Calculated properties

According to DFT (LDA), ZrS2 (space group #141) has an enthalpy of formation of -1.69 eV per atom. As measured, ZrS2 (P-3m1) has a formation enthalpy of -135.3 kcal/mol (298 K).

According to DFT (LDA), Ge2InGaTe5 (space group #156) has an enthalpy of formation of -0.14 eV per atom.

At the DFT (LDA) level, Mg2TiSiO6 (space group #8) (remark: doubtful: it includes the strain energy of another functional's geometry) shows an enthalpy of formation of -3.12 eV per atom.

According to SevenNet-0 (machine-learned potential), WMoIrAg (space group #25) (remark: doubtful: it relaxed to a cell whose proportions differ from the given one's by over 8%) has an enthalpy of formation of 0.10 eV per atom.